BaLa2S4 [I-42d] was studied in WC, where its calculated largest eigenvalue gap in the neighborhood of the Fermi level equals 2.017 eV and its calculated energy separation between the highest filled and lowest empty states equals 2.017 eV.

Within PET-MAD-S 1.6 (machine-learned potential), CuPd7Ag10 [P1] (far pair) is found to have a pairwise interaction energy ΔE_int (positive = repulsive) of 0.059 eV.

A neutral missing silicon atom (14-fold site) in ordered Zr0.5Ti0.5Ge0.5Si1.5 [C2221] (cell size N_atoms = 36) was studied in AM05, where its average DOS within approximately ±0.4 eV of the Fermi level equals 0.460 states/eV per atom.

Within hybrid DFT (HSE06), ordered Sn0.0625Ge0.125Si0.8125 [P-42m] is found to have a calculated largest eigenvalue gap in the neighborhood of the Fermi level of 0.928 eV and a calculated energy separation between the highest filled and lowest empty states of 0.928 eV.

tetragonal LaVO4 [I41/amd] was studied in MACE-MPA-0 (machine-learned potential), where its elastic constant C44 equals 35.26 GPa, its ν (Hill average) equals 0.357, its polycrystalline longitudinal sound velocity equals 5.815 km/s, its speed of sound (shear waves, polycrystal) equals 2.743 km/s and its θ_D from the mean sound velocity equals 367.8 K.

Nitrogen-site phosphorus in a sheet of HfNAt (substituted fraction x = 1/8) was studied in DFT (r2SCAN), where its cell parameter a equals 3.762 Å, its b lattice parameter equals 4.280 Å, its thickness excluding van der Waals radii equals 6.457 Å, its ⟨d⟩ from the doped site to its 4 NNs equals 2.479 Å and its relative change in area per atom equals 3.931 %.

The (100) surface of La4Cu2O [I4/mmm] (12.3 Å film) was studied in DFT (r2SCAN), where its average DOS within approximately ±0.2 eV of the Fermi level equals 0.909 states/eV per atom.

anti-rutile Ti2N was studied in rev-vdW-DF2, where its average DOS within approximately ±0.4 eV of the Fermi level equals 0.524 states/eV per atom.